Relaxed structures from a DFT study of Fe at the coincidence interface of Mo(001) with TiN(001)

They can include metastable forms and reference structures, such as a clean host or a free molecule. Learned potentials proposed many of the starting structures, and made any amorphous part.

A periodic cell (FeMo73N36Ti36, net moment 1.5 μB), relaxed in r2SCAN with the first 26 atoms held:
146
Lattice="6.3013 6.3013 0 -6.3013 6.3013 0 -0.3913 -0.3913 23.6406" pbc="T T T"
Ti 0.128 2.231 19.224
N -2.032 6.373 19.151
Ti 2.118 4.221 19.257
N -4.114 4.291 19.339
Ti 0.077 6.375 19.267
Ti -2.03 8.482 19.267
Ti 2.101 8.51 19.252
Ti 0.106 10.506 19.252
Ti -2.035 4.213 19.351
N 0.045 4.298 19.352
N 4.235 4.281 19.358
N 2.178 6.338 19.358
Ti -4.191 6.37 19.351
Ti 4.269 6.372 19.354
N 0.043 8.448 19.354
N -4.107 8.45 19.352
N 0.029 0.049 19.465
N -2.054 2.132 19.465
Mo -3.588 4.816 21.495
Mo -0.289 4.812 21.5
Mo 2.977 5.08 21.509
Mo -3.592 8.115 21.5
Mo -0.277 8.128 21.508
Mo -0.518 1.585 21.584
Mo 3.044 7.966 21.555
Mo -0.438 11.449 21.555
Mo 0.068 2.171 0.996
Mo -3.088 5.318 0.986
Mo 0.055 5.321 0.977
Mo 3.194 5.297 0.987
Mo -3.082 8.459 0.979
Mo 0.048 8.453 0.979
Mo 3.191 8.469 1
Mo 0.064 11.596 1
Mo -1.52 3.744 2.535
Mo 1.634 3.737 2.527
Mo -4.662 6.884 2.535
Mo -1.518 6.886 2.515
Mo 1.625 6.883 2.532
Mo -1.52 10.029 2.532
Mo 1.631 10.034 2.541
Mo 4.781 6.884 2.583
Mo 0.058 2.162 4.127
Mo -3.094 5.31 4.149
Mo 0.056 5.319 4.138
Mo 3.205 5.308 4.15
Mo -3.086 8.46 4.14
Mo 3.198 8.461 4.147
Mo 0.057 11.602 4.146
Mo 0.055 8.46 4.154
Mo -1.529 3.745 5.684
Mo 1.642 3.746 5.682
Mo -4.661 6.875 5.682
Mo -1.52 6.885 5.706
Mo 1.634 6.884 5.709
Mo 4.77 6.873 5.699
Mo -1.52 10.039 5.71
Mo 1.632 10.036 5.712
Mo 0.057 2.16 7.198
Mo -3.092 5.311 7.313
Mo 3.207 5.308 7.31
Mo 0.057 5.355 7.296
Mo -3.048 8.461 7.295
Mo 0.055 8.459 7.302
Mo 3.163 8.461 7.294
Mo 0.058 11.567 7.295
Mo -1.396 3.615 8.746
Mo 1.514 3.616 8.746
Mo -4.788 7.006 8.745
Mo 4.904 7.006 8.751
Mo -1.572 6.833 8.89
Mo 1.687 6.83 8.886
Mo -1.573 10.091 8.889
Mo 1.69 10.091 8.886
Fe 0.062 8.463 10.061
Mo 0.057 2.154 10.557
Mo 0.063 5.734 10.633
Mo -2.678 8.465 10.629
Mo 2.785 8.46 10.633
Mo 0.059 11.191 10.632
Mo -2.179 4.39 10.988
Mo 2.29 4.396 10.991
Mo -4.015 6.227 10.989
Mo 4.127 6.23 10.996
Ti 0.06 8.465 12.43
N 0.058 6.365 12.8
N -2.04 8.463 12.797
N 2.157 8.461 12.812
N 0.056 10.561 12.812
N 0.055 2.158 12.881
Ti 0.056 0.115 12.966
Ti -1.988 2.16 12.966
Ti 2.102 2.163 12.97
Ti -4.2 4.204 13.003
Ti 0.06 4.204 12.967
N -2.044 4.263 13.011
N 2.16 4.264 13.021
N -4.142 6.36 13.012
Ti -1.986 6.418 12.99
Ti 2.105 6.418 13.004
N 4.258 6.361 13.025
Ti -1.987 10.509 13.002
Ti -2.04 4.255 15.039
Ti -4.149 6.364 15.039
N -2.045 6.36 15.035
Ti 0.06 6.395 15.037
Ti -2.01 8.465 15.037
N 0.06 8.464 15.046
N -2.055 2.161 15.079
Ti 0.058 2.162 15.113
N -4.14 4.264 15.064
N 0.056 4.275 15.068
Ti 2.154 4.257 15.058
N 4.259 4.265 15.065
N -6.244 6.35 15.081
N 2.162 6.363 15.066
Ti 4.265 6.367 15.059
N -4.13 8.46 15.067
Ti 2.126 8.464 15.062
Ti 0.058 10.531 15.062
Ti 0.041 0.058 17.242
Ti -2.046 2.144 17.242
N 0.056 2.16 17.187
N -2.044 4.25 17.202
Ti -4.126 4.279 17.174
Ti 0.039 4.281 17.193
N 2.159 4.262 17.181
Ti 4.26 4.288 17.194
N -4.155 6.361 17.203
Ti -2.049 6.355 17.181
N 0.065 6.365 17.176
Ti 2.183 6.363 17.192
N 4.263 6.367 17.222
Ti -4.124 8.443 17.193
N -2.04 8.471 17.176
Ti 0.046 8.451 17.201
N 2.159 8.464 17.179
N 0.059 10.563 17.179
Mo -1.912 6.494 22.95
Mo 1.241 3.345 22.994
Mo -1.909 3.367 23.031
Mo -5.039 6.496 23.03
Mo 1.222 6.498 22.991
Mo -1.907 9.628 22.992
Mo 1.232 9.636 23.001
Mo 4.384 6.488 23.18

A periodic cell (FeMo73N36Ti36, net moment 2 μB), relaxed in r2SCAN with the first 26 atoms held:
146
Lattice="6.3013 6.3013 0 -6.3013 6.3013 0 -0.3913 -0.3913 23.6406" pbc="T T T"
Ti 0.128 2.231 19.224
N -2.032 6.373 19.151
Ti 2.118 4.221 19.257
N -4.114 4.291 19.339
Ti 0.077 6.375 19.267
Ti -2.03 8.482 19.267
Ti 2.101 8.51 19.252
Ti 0.106 10.506 19.252
Ti -2.035 4.213 19.351
N 0.045 4.298 19.352
N 4.235 4.281 19.358
N 2.178 6.338 19.358
Ti -4.191 6.37 19.351
Ti 4.269 6.372 19.354
N 0.043 8.448 19.354
N -4.107 8.45 19.352
N 0.029 0.049 19.465
N -2.054 2.132 19.465
Mo -3.588 4.816 21.495
Mo -0.289 4.812 21.5
Mo 2.977 5.08 21.509
Mo -3.592 8.115 21.5
Mo -0.277 8.128 21.508
Mo -0.518 1.585 21.584
Mo 3.044 7.966 21.555
Mo -0.438 11.449 21.555
Mo 0.074 2.178 1
Mo -3.081 5.325 0.986
Mo 0.061 5.327 0.979
Mo 3.2 5.303 0.987
Mo -3.076 8.465 0.982
Mo 0.055 8.46 0.98
Mo 3.197 8.475 1.002
Mo 0.071 11.603 1.002
Mo 1.643 3.746 2.534
Mo -1.511 3.753 2.538
Mo -4.653 6.893 2.538
Mo -1.51 6.895 2.522
Mo 1.633 6.893 2.535
Mo -1.512 10.037 2.535
Mo 1.64 10.044 2.546
Mo 4.791 6.894 2.584
Mo 0.071 2.175 4.136
Mo -3.083 5.322 4.148
Mo 0.067 5.329 4.141
Mo 3.216 5.319 4.147
Mo -3.076 8.472 4.142
Mo 0.066 8.471 4.148
Mo 3.212 8.474 4.148
Mo 0.069 11.616 4.148
Mo -1.509 3.759 5.688
Mo 1.653 3.757 5.695
Mo -4.647 6.895 5.687
Mo -1.509 6.896 5.723
Mo 1.65 6.898 5.705
Mo 4.792 6.896 5.698
Mo -1.506 10.055 5.707
Mo 1.648 10.053 5.714
Mo 0.083 2.187 7.226
Mo -3.079 5.325 7.311
Mo 3.226 5.328 7.308
Mo 0.087 5.354 7.309
Mo -3.051 8.491 7.308
Mo 0.069 8.474 7.269
Mo 3.188 8.476 7.297
Mo 0.072 11.594 7.298
Mo -4.772 7.033 8.749
Mo -1.37 3.633 8.751
Mo 4.904 7.008 8.761
Mo 1.603 3.705 8.856
Mo -1.596 6.81 8.922
Mo 1.724 6.824 8.865
Mo -1.579 10.127 8.868
Mo 1.739 10.142 8.894
Mo 0.066 8.468 10.003
Mo 0.071 2.17 10.563
Mo 0.09 5.621 10.588
Mo 2.857 8.443 10.628
Mo -2.792 8.495 10.58
Mo 0.042 11.263 10.626
Mo -2.161 4.396 11
Mo 4.046 6.149 10.962
Mo -4.01 6.244 11.002
Fe 2.236 4.342 11.144
Ti 0.063 8.466 12.568
N 0.059 6.339 12.812
N -2.065 8.462 12.809
N 2.171 8.451 12.834
N 0.047 10.575 12.834
N 0.049 2.152 12.883
Ti 0.037 0.105 12.964
Ti -1.998 2.141 12.963
Ti 2.102 2.168 12.982
Ti -4.206 4.198 12.995
Ti 0.064 4.204 12.982
N -2.046 4.256 13.014
N 2.155 4.258 13.037
N 4.24 6.343 13.003
N -4.149 6.358 13.014
Ti -1.978 6.426 12.968
Ti 2.092 6.39 12.982
Ti -2.015 10.495 12.981
Ti -2.044 4.253 15.037
Ti -4.151 6.358 15.037
N -2.047 6.358 15.03
Ti 0.056 6.384 15.038
Ti 4.256 6.358 15.05
Ti -2.02 8.461 15.039
N 0.056 8.46 15.019
N -2.058 2.155 15.078
Ti 0.051 2.155 15.115
N -4.146 4.259 15.06
N 0.052 4.269 15.072
Ti 2.154 4.257 15.072
N 4.257 4.259 15.056
N -6.249 6.347 15.079
N 2.156 6.36 15.057
N -4.135 8.456 15.071
Ti 2.131 8.46 15.063
Ti 0.054 10.535 15.062
Ti 0.037 0.055 17.24
Ti -2.049 2.14 17.24
N 0.054 2.158 17.188
N -2.046 4.248 17.203
Ti -4.127 4.277 17.174
Ti 0.034 4.281 17.192
N 2.157 4.26 17.185
Ti 4.26 4.288 17.198
N -4.157 6.359 17.204
Ti -2.052 6.353 17.183
N 0.063 6.363 17.176
Ti 2.184 6.364 17.197
N 4.26 6.364 17.22
Ti -4.125 8.439 17.192
Ti 0.044 8.448 17.194
N -2.042 8.469 17.176
N 2.156 8.462 17.179
N 0.057 10.561 17.179
Mo 1.245 3.349 22.996
Mo -1.906 3.37 23.031
Mo -5.036 6.499 23.03
Mo -1.909 6.496 22.955
Mo 1.226 6.501 22.993
Mo -1.904 9.632 22.993
Mo 1.236 9.64 23.007
Mo 4.387 6.49 23.181

A periodic cell (FeMo73N36Ti36, net moment 2 μB), relaxed in r2SCAN with the first 26 atoms held:
146
Lattice="6.3013 6.3013 0 -6.3013 6.3013 0 -0.3913 -0.3913 23.6406" pbc="T T T"
Ti 0.128 2.231 19.224
N -2.032 6.373 19.151
Ti 2.118 4.221 19.257
N -4.114 4.291 19.339
Ti 0.077 6.375 19.267
Ti -2.03 8.482 19.267
Ti 2.101 8.51 19.252
Ti 0.106 10.506 19.252
Ti -2.035 4.213 19.351
N 0.045 4.298 19.352
N 4.235 4.281 19.358
N 2.178 6.338 19.358
Ti -4.191 6.37 19.351
Ti 4.269 6.372 19.354
N 0.043 8.448 19.354
N -4.107 8.45 19.352
N 0.029 0.049 19.465
N -2.054 2.132 19.465
Mo -3.588 4.816 21.495
Mo -0.289 4.812 21.5
Mo 2.977 5.08 21.509
Mo -3.592 8.115 21.5
Mo -0.277 8.128 21.508
Mo -0.518 1.585 21.584
Mo 3.044 7.966 21.555
Mo -0.438 11.449 21.555
Mo 0.062 2.166 1
Mo -3.094 5.312 0.985
Mo 0.049 5.316 0.979
Mo 3.189 5.293 0.986
Mo 0.043 8.448 0.98
Mo -3.087 8.454 0.981
Mo 3.185 8.464 1.002
Mo 0.059 11.591 1.002
Mo -1.528 3.736 2.538
Mo 1.625 3.729 2.529
Mo -4.671 6.877 2.538
Mo -1.527 6.878 2.52
Mo 1.616 6.877 2.534
Mo -1.528 10.021 2.534
Mo 1.623 10.028 2.55
Mo 4.772 6.875 2.589
Mo 0.046 2.151 4.135
Mo -3.104 5.301 4.147
Mo 0.045 5.309 4.139
Mo 3.195 5.299 4.147
Mo -3.098 8.451 4.139
Mo 0.046 8.452 4.147
Mo 3.189 8.452 4.149
Mo 0.046 11.595 4.149
Mo -1.541 3.728 5.688
Mo 1.623 3.728 5.679
Mo -4.679 6.864 5.686
Mo -1.535 6.871 5.708
Mo 1.622 6.871 5.704
Mo 4.761 6.866 5.712
Mo -1.535 10.028 5.706
Mo 1.623 10.028 5.729
Mo 0.035 2.139 7.226
Mo -3.104 5.301 7.31
Mo 0.045 5.333 7.298
Mo 3.189 5.292 7.306
Mo -3.073 8.45 7.298
Mo 0.042 8.448 7.27
Mo 3.167 8.434 7.307
Mo 0.03 11.573 7.308
Mo -4.81 6.995 8.749
Mo -1.409 3.595 8.75
Mo 1.514 3.619 8.756
Mo -1.619 6.787 8.9
Mo 1.694 6.796 8.863
Mo 4.816 6.92 8.858
Mo -1.609 10.099 8.866
Mo 1.719 10.122 8.919
Mo 0.064 8.468 10.003
Mo 0.041 2.145 10.564
Mo 0.081 5.675 10.637
Mo 2.909 8.428 10.578
Mo -2.742 8.483 10.627
Mo 0.026 11.317 10.573
Mo -2.18 4.375 11.001
Mo 2.371 4.478 10.957
Mo -4.028 6.223 11.001
Fe 4.185 6.285 11.148
Ti 0.056 8.458 12.569
N 0.068 6.35 12.821
N -2.054 8.471 12.817
N 2.182 8.459 12.826
N 0.056 10.585 12.826
N 0.061 2.163 12.883
Ti 0.052 0.114 12.978
Ti -1.988 2.155 12.979
Ti 2.111 2.182 12.969
Ti -4.209 4.195 12.978
Ti 0.078 4.212 12.968
N -2.037 4.264 13.014
N 2.179 4.281 13
N -4.14 6.367 13.014
Ti -1.981 6.424 12.983
Ti 2.134 6.43 12.982
N 4.265 6.368 13.043
Ti -1.973 10.536 12.979
Ti -2.039 4.26 15.037
Ti 2.162 4.264 15.049
Ti -4.144 6.364 15.037
N -2.04 6.364 15.031
Ti 0.065 6.388 15.037
Ti -2.015 8.47 15.037
N 0.063 8.467 15.02
N -2.049 2.164 15.084
Ti 0.065 2.169 15.115
N -4.139 4.266 15.058
N 0.062 4.278 15.066
N 4.265 4.266 15.056
N -6.239 6.355 15.085
N 2.164 6.368 15.057
Ti 4.263 6.364 15.075
N -4.126 8.466 15.065
Ti 2.136 8.468 15.065
Ti 0.063 10.54 15.065
Ti 0.044 0.059 17.241
Ti -2.045 2.146 17.24
N 0.059 2.162 17.187
Ti -4.124 4.281 17.179
N -2.042 4.251 17.203
Ti 0.041 4.284 17.191
N 2.162 4.265 17.179
Ti 4.261 4.288 17.198
N -4.153 6.363 17.203
Ti -2.048 6.357 17.181
N 0.067 6.367 17.176
Ti 2.184 6.364 17.197
N 4.265 6.368 17.227
Ti -4.121 8.446 17.191
N -2.037 8.472 17.176
Ti 0.048 8.451 17.194
N 2.161 8.465 17.179
N 0.06 10.565 17.179
Mo 1.238 3.342 22.995
Mo -1.913 3.365 23.032
Mo -5.042 6.493 23.031
Mo -1.916 6.49 22.953
Mo 1.219 6.494 22.992
Mo -1.911 9.626 22.992
Mo 1.229 9.634 23.007
Mo 4.381 6.485 23.181

A periodic cell (FeMo73N36Ti36, net moment 2 μB), relaxed in r2SCAN with the first 26 atoms held:
146
Lattice="6.3013 6.3013 0 -6.3013 6.3013 0 -0.3913 -0.3913 23.6406" pbc="T T T"
Ti 0.128 2.231 19.224
N -2.032 6.373 19.151
Ti 2.118 4.221 19.257
N -4.114 4.291 19.339
Ti 0.077 6.375 19.267
Ti -2.03 8.482 19.267
Ti 2.101 8.51 19.252
Ti 0.106 10.506 19.252
Ti -2.035 4.213 19.351
N 0.045 4.298 19.352
N 4.235 4.281 19.358
N 2.178 6.338 19.358
Ti -4.191 6.37 19.351
Ti 4.269 6.372 19.354
N 0.043 8.448 19.354
N -4.107 8.45 19.352
N 0.029 0.049 19.465
N -2.054 2.132 19.465
Mo -3.588 4.816 21.495
Mo -0.289 4.812 21.5
Mo 2.977 5.08 21.509
Mo -3.592 8.115 21.5
Mo -0.277 8.128 21.508
Mo -0.518 1.585 21.584
Mo 3.044 7.966 21.555
Mo -0.438 11.449 21.555
Mo 0.074 2.164 1
Mo -3.082 5.312 0.985
Mo 0.062 5.315 0.978
Mo 3.201 5.291 0.988
Mo 0.054 8.447 0.98
Mo -3.075 8.453 0.981
Mo 3.197 8.462 1.002
Mo 0.07 11.59 1.002
Mo -1.511 3.735 2.536
Mo 1.643 3.727 2.53
Mo -4.653 6.874 2.541
Mo -1.509 6.879 2.517
Mo 1.634 6.874 2.537
Mo -1.512 10.021 2.54
Mo 1.639 10.026 2.543
Mo 4.79 6.875 2.586
Mo 0.071 2.15 4.136
Mo -3.083 5.3 4.146
Mo 0.068 5.307 4.138
Mo 3.217 5.297 4.149
Mo -3.077 8.449 4.141
Mo 3.211 8.449 4.147
Mo 0.065 8.451 4.148
Mo 0.068 11.593 4.149
Mo -1.507 3.723 5.682
Mo 1.656 3.728 5.686
Mo -4.652 6.865 5.695
Mo -1.507 6.869 5.702
Mo 1.649 6.869 5.71
Mo 4.789 6.859 5.704
Mo -1.509 10.027 5.726
Mo 1.647 10.023 5.707
Mo 0.081 2.136 7.227
Mo -3.074 5.292 7.311
Mo 0.071 5.331 7.298
Mo 3.22 5.295 7.308
Mo -3.052 8.432 7.306
Mo 0.069 8.446 7.27
Mo 3.188 8.447 7.296
Mo 0.085 11.571 7.308
Mo -1.396 3.617 8.756
Mo 1.527 3.592 8.751
Mo 4.927 6.993 8.755
Mo -1.577 6.8 8.867
Mo 1.736 6.781 8.896
Mo -4.699 6.919 8.851
Mo -1.601 10.116 8.921
Mo 1.726 10.099 8.861
Mo 0.065 8.466 10.004
Mo 0.072 2.139 10.564
Mo 0.043 5.669 10.632
Mo -2.794 8.433 10.58
Mo 2.857 8.48 10.626
Mo 0.087 11.308 10.584
Mo 2.292 4.38 11.004
Mo -2.261 4.473 10.954
Mo 4.143 6.224 11.009
Fe -4.069 6.283 11.141
Ti 0.063 8.459 12.569
N 0.048 6.35 12.819
N -2.066 8.463 12.809
N 2.171 8.47 12.833
N 0.055 10.586 12.827
N 0.048 2.163 12.883
Ti 0.061 0.115 12.98
Ti -1.999 2.18 12.964
Ti 2.1 2.159 12.983
Ti -4.214 4.232 12.982
Ti 0.04 4.214 12.968
N -2.063 4.281 12.989
N 2.153 4.265 13.023
N -4.15 6.367 13.028
Ti -2.015 6.431 12.97
Ti 2.098 6.424 12.995
N 4.255 6.368 13.027
Ti -1.979 10.5 12.977
Ti -2.049 4.264 15.03
N -2.047 6.366 15.026
Ti 0.055 6.389 15.036
Ti -2.02 8.47 15.039
N 0.056 8.467 15.02
N 0.053 0.055 15.085
N -2.058 2.166 15.078
Ti 0.051 2.168 15.115
N -4.147 4.266 15.055
N 0.05 4.278 15.066
Ti 2.152 4.261 15.055
N 4.257 4.267 15.059
Ti -4.148 6.364 15.054
N 2.157 6.367 15.061
Ti 4.258 6.368 15.056
N -4.136 8.465 15.071
Ti 2.131 8.469 15.063
Ti 0.053 10.54 15.065
Ti 0.037 0.059 17.24
Ti -2.049 2.147 17.24
N 0.054 2.163 17.187
Ti -4.126 4.279 17.18
N -2.047 4.253 17.2
Ti 0.035 4.284 17.191
N 2.157 4.264 17.181
Ti 4.257 4.291 17.198
N -4.157 6.363 17.207
Ti -2.049 6.355 17.184
N 0.063 6.367 17.176
Ti 2.181 6.365 17.192
N 4.26 6.369 17.223
Ti -4.125 8.446 17.191
N -2.042 8.472 17.175
Ti 0.044 8.452 17.194
N 2.156 8.465 17.179
N 0.057 10.565 17.179
Mo 1.245 3.341 22.995
Mo -1.906 3.364 23.032
Mo -5.035 6.493 23.032
Mo -1.91 6.489 22.951
Mo 1.225 6.495 22.995
Mo -1.903 9.625 22.996
Mo 1.238 9.633 23.003
Mo 4.387 6.483 23.181

A periodic cell (FeMo73N36Ti36, net moment 2 μB), relaxed in r2SCAN with the first 26 atoms held:
146
Lattice="6.3013 6.3013 0 -6.3013 6.3013 0 -0.3913 -0.3913 23.6406" pbc="T T T"
Ti 0.128 2.231 19.224
N -2.032 6.373 19.151
Ti 2.118 4.221 19.257
N -4.114 4.291 19.339
Ti 0.077 6.375 19.267
Ti -2.03 8.482 19.267
Ti 2.101 8.51 19.252
Ti 0.106 10.506 19.252
Ti -2.035 4.213 19.351
N 0.045 4.298 19.352
N 4.235 4.281 19.358
N 2.178 6.338 19.358
Ti -4.191 6.37 19.351
Ti 4.269 6.372 19.354
N 0.043 8.448 19.354
N -4.107 8.45 19.352
N 0.029 0.049 19.465
N -2.054 2.132 19.465
Mo -3.588 4.816 21.495
Mo -0.289 4.812 21.5
Mo 2.977 5.08 21.509
Mo -3.592 8.115 21.5
Mo -0.277 8.128 21.508
Mo -0.518 1.585 21.584
Mo 3.044 7.966 21.555
Mo -0.438 11.449 21.555
Mo 0.063 2.175 0.997
Mo -3.091 5.322 0.983
Mo 0.05 5.325 0.977
Mo 3.19 5.303 0.986
Mo -3.085 8.464 0.981
Mo 0.044 8.457 0.979
Mo 3.187 8.474 1
Mo 0.06 11.6 1.002
Mo 1.628 3.743 2.527
Mo -1.526 3.75 2.544
Mo -4.668 6.889 2.536
Mo -1.524 6.893 2.516
Mo 1.618 6.89 2.539
Mo -1.526 10.035 2.536
Mo 1.625 10.04 2.543
Mo 4.774 6.89 2.582
Mo 0.05 2.17 4.127
Mo -3.102 5.318 4.141
Mo 0.045 5.325 4.138
Mo 3.197 5.317 4.146
Mo -3.095 8.469 4.141
Mo 0.048 8.468 4.149
Mo 3.192 8.472 4.147
Mo 0.048 11.611 4.149
Mo -1.534 3.75 5.706
Mo 1.629 3.753 5.678
Mo -4.673 6.888 5.675
Mo -1.534 6.892 5.704
Mo 1.627 6.892 5.712
Mo 4.765 6.886 5.696
Mo -1.533 10.051 5.71
Mo 1.625 10.05 5.71
Mo 0.04 2.179 7.204
Mo -3.097 5.317 7.3
Mo 0.025 5.348 7.303
Mo 3.189 5.327 7.307
Mo -3.075 8.477 7.302
Mo 0.044 8.47 7.265
Mo 3.171 8.493 7.301
Mo 0.043 11.595 7.303
Fe -1.403 3.623 8.717
Mo 1.459 3.64 8.747
Mo -4.799 7.019 8.739
Mo 4.88 7.06 8.751
Mo -1.613 6.775 8.891
Mo 1.704 6.812 8.886
Mo -1.624 10.14 8.88
Mo 1.75 10.136 8.886
Mo 0.045 8.486 9.969
Mo 0.073 2.141 10.548
Mo 0.045 5.669 10.626
Mo -2.762 8.469 10.606
Mo 2.859 8.477 10.618
Mo 0.052 11.28 10.604
Mo -2.149 4.364 10.964
Mo 2.292 4.392 11.001
Mo -3.995 6.207 10.987
Mo 4.13 6.227 11.007
Ti 0.063 8.46 12.535
N 0.062 6.348 12.81
N -2.051 8.457 12.815
N 2.174 8.457 12.823
N 0.061 10.571 12.832
N 0.062 2.151 12.886
Ti 0.065 0.11 12.969
Ti -1.981 2.154 12.975
Ti 2.106 2.155 12.973
Ti -4.195 4.198 12.985
Ti 0.065 4.197 12.977
N -2.04 4.258 12.993
N 2.166 4.261 13.023
N -4.136 6.354 13.011
Ti -1.981 6.414 12.974
Ti 2.103 6.42 12.997
N 4.261 6.355 13.028
Ti -1.976 10.498 12.997
Ti -2.037 4.253 15.034
Ti -4.145 6.359 15.042
N -2.042 6.357 15.028
Ti 0.062 6.387 15.036
Ti -2.013 8.462 15.042
N 0.062 8.461 15.026
N -2.051 2.158 15.082
Ti 0.062 2.158 15.116
N -4.137 4.261 15.057
N 0.059 4.271 15.07
Ti 2.157 4.253 15.059
N 4.262 4.262 15.066
N -6.24 6.348 15.083
N 2.164 6.361 15.064
Ti 4.268 6.363 15.06
N -4.127 8.456 15.07
Ti 2.134 8.463 15.064
Ti 0.062 10.534 15.069
Ti 0.043 0.056 17.244
Ti -2.045 2.143 17.24
N 0.058 2.159 17.187
N -2.043 4.249 17.201
Ti -4.123 4.277 17.176
Ti 0.039 4.282 17.191
N 2.16 4.261 17.183
Ti 4.262 4.286 17.194
N -4.153 6.359 17.203
Ti -2.047 6.353 17.182
N 0.066 6.364 17.176
Ti 2.184 6.362 17.193
N 4.264 6.365 17.224
Ti -4.122 8.441 17.194
Ti 0.047 8.449 17.197
N -2.038 8.468 17.177
N 2.16 8.462 17.179
N 0.061 10.562 17.18
Mo 1.239 3.347 22.994
Mo -1.912 3.368 23.034
Mo -5.04 6.499 23.03
Mo -1.915 6.495 22.951
Mo 1.221 6.5 22.995
Mo -1.909 9.63 22.992
Mo 1.23 9.639 23.003
Mo 4.382 6.49 23.18

A periodic cell (FeMo73N36Ti36, net moment 2 μB), relaxed in r2SCAN with the first 26 atoms held:
146
Lattice="6.3013 6.3013 0 -6.3013 6.3013 0 -0.3913 -0.3913 23.6406" pbc="T T T"
Ti 0.128 2.231 19.224
N -2.032 6.373 19.151
Ti 2.118 4.221 19.257
N -4.114 4.291 19.339
Ti 0.077 6.375 19.267
Ti -2.03 8.482 19.267
Ti 2.101 8.51 19.252
Ti 0.106 10.506 19.252
Ti -2.035 4.213 19.351
N 0.045 4.298 19.352
N 4.235 4.281 19.358
N 2.178 6.338 19.358
Ti -4.191 6.37 19.351
Ti 4.269 6.372 19.354
N 0.043 8.448 19.354
N -4.107 8.45 19.352
N 0.029 0.049 19.465
N -2.054 2.132 19.465
Mo -3.588 4.816 21.495
Mo -0.289 4.812 21.5
Mo 2.977 5.08 21.509
Mo -3.592 8.115 21.5
Mo -0.277 8.128 21.508
Mo -0.518 1.585 21.584
Mo 3.044 7.966 21.555
Mo -0.438 11.449 21.555
Mo 0.073 2.175 0.996
Mo -3.082 5.322 0.985
Mo 0.06 5.325 0.978
Mo 3.198 5.301 0.984
Mo -3.078 8.463 0.98
Mo 0.053 8.457 0.979
Mo 3.195 8.473 1.002
Mo 0.069 11.6 1.001
Mo 1.64 3.742 2.538
Mo -1.514 3.751 2.534
Mo -4.655 6.889 2.534
Mo -1.511 6.893 2.522
Mo 1.631 6.889 2.534
Mo -1.514 10.035 2.534
Mo 1.637 10.041 2.546
Mo 4.787 6.89 2.585
Mo 0.067 2.17 4.127
Mo -3.085 5.319 4.146
Mo 0.066 5.326 4.138
Mo 3.213 5.316 4.141
Mo -3.079 8.471 4.14
Mo 0.064 8.468 4.149
Mo 3.208 8.47 4.149
Mo 0.066 11.612 4.149
Mo -1.514 3.751 5.68
Mo 1.649 3.753 5.704
Mo -4.655 6.889 5.678
Mo -1.513 6.892 5.709
Mo 1.648 6.892 5.707
Mo 4.783 6.886 5.692
Mo 1.645 10.05 5.714
Mo -1.513 10.053 5.708
Mo 0.077 2.18 7.203
Mo -3.072 5.331 7.311
Mo 0.09 5.349 7.304
Mo 3.214 5.315 7.294
Mo -3.055 8.494 7.303
Mo 0.066 8.47 7.266
Mo 3.191 8.477 7.302
Mo 0.074 11.595 7.303
Mo -1.341 3.642 8.747
Fe 1.52 3.622 8.719
Mo 4.918 7.02 8.746
Mo -4.763 7.061 8.745
Mo -1.588 6.817 8.892
Mo 1.732 6.771 8.887
Mo -1.633 10.136 8.889
Mo 1.744 10.145 8.877
Mo 0.082 8.486 9.965
Mo 0.038 2.137 10.551
Mo 0.079 5.665 10.622
Mo -2.749 8.483 10.615
Mo 2.876 8.466 10.606
Mo 0.064 11.281 10.605
Mo -2.179 4.388 10.999
Mo 2.263 4.368 10.969
Mo -4.017 6.224 11
Mo 4.109 6.211 10.995
Ti 0.058 8.46 12.533
N 0.055 6.348 12.81
N -2.057 8.459 12.807
N 2.168 8.455 12.832
N 0.052 10.571 12.832
N 0.048 2.151 12.888
Ti 0.049 0.11 12.969
Ti -1.993 2.152 12.97
Ti 2.094 2.157 12.977
Ti -4.21 4.194 12.998
Ti 0.053 4.197 12.977
N -2.05 4.26 13.015
N 2.156 4.259 13.003
N -4.144 6.355 13.015
Ti -1.984 6.421 12.983
Ti 2.1 6.414 12.986
N 4.252 6.354 13.024
Ti -1.991 10.503 12.984
Ti -2.042 4.252 15.041
Ti -4.152 6.36 15.041
N -2.047 6.358 15.033
Ti 0.059 6.387 15.037
Ti -2.017 8.464 15.037
N 0.057 8.461 15.026
N -2.057 2.157 15.083
Ti 0.054 2.158 15.116
N -4.144 4.26 15.065
N 0.054 4.271 15.07
Ti 2.151 4.254 15.052
N 4.256 4.262 15.058
N -6.247 6.348 15.084
N 2.159 6.359 15.058
Ti 4.26 6.361 15.062
N -4.133 8.458 15.069
Ti 2.129 8.461 15.07
Ti 0.055 10.534 15.069
Ti 0.039 0.056 17.244
Ti -2.048 2.142 17.244
N 0.055 2.159 17.187
N -2.046 4.249 17.205
Ti -4.127 4.278 17.176
Ti 0.037 4.282 17.192
N 2.158 4.261 17.179
Ti 4.258 4.286 17.195
N -4.156 6.359 17.205
Ti -2.05 6.354 17.182
N 0.064 6.364 17.176
Ti 2.182 6.361 17.194
N 4.261 6.365 17.223
Ti -4.124 8.442 17.191
Ti 0.044 8.448 17.197
N -2.041 8.469 17.176
N 2.158 8.461 17.181
N 0.057 10.562 17.181
Mo 1.244 3.347 22.997
Mo -1.907 3.369 23.03
Mo -5.037 6.498 23.029
Mo -1.911 6.494 22.954
Mo 1.224 6.5 22.992
Mo -1.905 9.63 22.993
Mo 1.234 9.638 23.004
Mo 4.386 6.489 23.182
